Calculated properties

crystal, case, method, remark, "reaction energy (from the free gas and the empty glass, negative if favourable) [eV]"
a-CaMgSi2O6, "reaction Mg-O + H2O → Mg-OH + H-O of one molecule with one Mg-O bond, at one 2.01 Å bond picked as typical, with the attacked Mg bonded to 6 O, and the leaving O to 1 Si, 2 Mg and 1 Ca at angles of 100°, 110° and 126° to the bond", r2SCAN on r2SCAN+rVV10 geometries, the same calculation in r2SCAN+rVV10 missed its lab check on reaction energies; a learned potential made the glass; other bonds change too; the search is unsure in glasses with a metal; the attacked bond doesn't fully break, 0.90